According to r²SCAN, an interstitial Pd atom (Pdᵢ) in TiSi₂ (space group Fddd, orthorhombic) has a partial charge on palladium from Bader analysis of -2.10 e, a Pd magnetic moment of 0.0 Bohr magnetons, a relaxation volume of 26.1 Å³, a nearest Pd–Si separation of 2.21 angstrom and a nearest Pd–Ti separation of 2.64 angstrom.

At the DD-PBE0 on r2SCAN+rVV10 geometries level, perovskite CaTiO3 with 2 interstitial H and 1 Ca vacancy in 8 formula units (lowest arrangement found, stress-free, space group P1) (remark: not checked against measurements) shows a theoretical band gap of 4.0 eV.

According to RPBE on r2SCAN+rVV10 geometries, one Ni atom on substrate-free monolayer 1H-MoSe₂ with a Mo-centred vacancy including three of its first-shell Se atoms (cut from the top face) (remark: the same calculation in r2SCAN+rVV10 missed its lab check; the top is a crossing of two electronic states) has an E_TS − E_free atom for penetration through the sheet of -4.36 eV and a ΔE_TS for passing through the sheet (ref. adatom on pristine sheet) of -2.10 eV.

According to PBE0-D3(BJ)/SMD//B3LYP-D4 with no outer waters, the aqueous equilibrium [Co(H2O)6]²⁺ + C3H3N2⁻ ⇌ [Co(C3H4N2)(OH)(H2O)4]⁺ + H2O (ligand, in any protonation state: imidazole) (remark: the same calculation in ωB97M-V/SMD missed its lab check; the method's mean absolute error on like measurements is 8.8 log units) has a binding constant expressed as log10 K at 25 °C of 11.6.

According to HSE06-D3(BJ)//r2SCAN+rVV10, the reaction O-H* + Hf(NMe2)4 → O-Hf(NMe2)3* + HNMe2 (Hf(NMe2)4 = tetrakis(dimethylamido)hafnium) at a full inhibitor layer of (dimethylamino)trimethylsilane (bound by SiMe3(NMe2) + H* → SiC3H9* + C2H7N; 3.9 per nm²), less one molecule per cell, on amorphous Ta2O5 with 4.7 OH per nm² (1.27 nm² cell) (remark: not checked against measurements; one patch of a glass that a learned potential made; the slab has a lower form) has an adsorbed-product state energy with respect to the isolated reactants of -0.77 eV and a net reaction energy with reactants and products at infinite separation of -0.94 eV.

At the harmonic transition-state theory on rev-vdW-DF2 level, the reaction MoH2(Cp)* → MoH2* + (Cp)* on Si-terminated Mo3Si(110) (remark: this method missed its lab check on barriers) shows a log10 of the forward rate coefficient in s⁻¹ at 200 °C of -12.1, a log10 of the forward rate coefficient in s⁻¹ at 300 °C of -7.7, a log10 of the forward rate coefficient in s⁻¹ at 400 °C of -4.6 and a log10 k_b (s⁻¹ per site, unit coverages) at 300 °C of 6.9.

According to rev-vdW-DF2, the band of the symmetric C-H stretch of CH2 bonded to C and N (the higher in wavenumber of 2 such; one mode per cell) at the reacting site after the step Hf(NEtMe)4 → Hf(NEtMe)3* + NEtMe* on clean Si(100)-p(2×2) with buckled dimers (1.2 nm² cell) (remark: the product may have lower forms) has a harmonic frequency of 2882 1/cm.

According to r²SCAN, interstitial Mo in ferroelectric LiNbO3 (space group R3c) (remark: the spin is unsure; a lower state may be missing; the guest may have taken a host atom's site) has a Mo local moment for q = +3 (PAW sphere) of 2.23 Bohr magnetons.

According to r2SCAN+rVV10, the etch step (*Ge)(*GeH)(*Si)SiH + H2O(g) → (*GeH)(*Si)SiH(OH) + *GeH (H2O breaking the Si-Ge back bond) on Si₀.₅Ge₀.₅(100)-2×1 with one H saturating the dangling bond of each dimer atom (at the Si that starts bonded to H at 1.49, Si at 2.36, Ge at 2.40 and Ge at 2.45 Å, whose 2.40 Å bond breaks, 1.22 nm² cell) (remark: one random arrangement of the alloy) has a ZPE correction to the activation energy from the adsorbed state of -0.05 eV, a change in zero-point energy from the separated reactants to the transition state of 0.00 eV, a vibrational zero-point correction to ΔE_ads of the unreacted molecule of 0.05 eV and a ZPE correction to the reaction energy (separated reactants → product) of 0.00 eV.

At the r2SCAN+rVV10 level, wurtzite GaN with 8.33% Zn and 8.33% Si on the cation sublattice ((0001) film at 0% biaxial strain, one quasi-random Ga40Zn4Si4N48 cell) (remark: not checked against measurements) shows a static k value perpendicular to the c-axis at fixed strain of 9.79 and a c-axis static dielectric constant, strain-clamped of 10.88.

According to LAK on r2SCAN geometries, an O atom (bonded to 2 In and 1 Ga at 1.92 to 2.21 Å) in a-InGaZnO₄ (cooling rate 270 K/ps) (defect-free, quenched sample 4) (remark: such values missed their lab check; a learned potential made the glass; the sign means little, as η is near 1) has a ¹⁷O NMR quadrupolar coupling parameter C_Q of -4.76 MHz.

According to one-shot HSE06 on r2SCAN+rVV10 orbitals and geometries, a freestanding anatase (I41/amd) TiO₂ (101) slab with 4 cation layers (2×1 cell, with 2 NH3 taken up on each face per 39 Å² cell) (remark: this method missed its lab check; sensitive to the arrangement of H; the k-mesh can miss a band edge) has an E_vac − E_VBM(bulk) averaged over both surfaces of 5.43 eV.

According to LDA on r2SCAN+rVV10 geometries, a zero-bias (short-circuit) capacitor with W(110) contacts on both sides of a P21/c Hf₀.₅Zr₀.₅O₂(001) layer (8 cation planes thick, ordered alloy, clamped to the polar phase's lattice, twofold axis a along the polar phase's long axis, bcc W strained to fit the film, abrupt single-domain model) (remark: not checked against measurements) has an energy measured from that of the same MIM capacitor with a polar film of 2 meV per formula unit and a part of the energy relative to the polar capacitor that comes from the two interfaces and the field of 0.42 J/m².

According to a collision-limit estimate on r2SCAN-D4//PBE0-D3(BJ) with Lindemann falloff, the gas-phase reaction NbI3 → NbI2 + I (remark: not checked against measurements) has a log10(k_max / s⁻¹) at 300 °C in 100 Pa N₂, with k_max an upper bound on the rate constant of -12.9.

According to harmonic transition-state theory on RPBE//rev-vdW-DF2, the reaction CH3C(CH)CH3* → CH3C(C)CH3* + H* on Ru(10-11) has a log10 of the forward rate coefficient in s⁻¹ at 200 °C of 13.0, a log10 of the forward rate coefficient in s⁻¹ at 300 °C of 13.1, a log10 of the forward rate coefficient in s⁻¹ at 400 °C of 13.1 and a log10 k_b (s⁻¹ per site, unit coverages) at 300 °C of 7.0.

At the r2SCAN+rVV10 level, the reaction O-H* + O-AlCl2* → (O)2AlCl* + HCl (later ligand exchange; following O-H* + AlCl3 → O-AlCl2* + HCl; the grafted Al is bonded to one O and one OH of the surface) on α-cristobalite SiO2(101) with 4.9 single silanols per nm² (1.63 nm² cell) (remark: this method missed its lab check on barriers; a lower path may exist) shows an energy barrier of 1.29 eV, an E_a,rev (from adsorbed products) of 0.03 eV and an energetic span of the reaction path, desorption included (largest rise from any state to a later one) of 1.48 eV.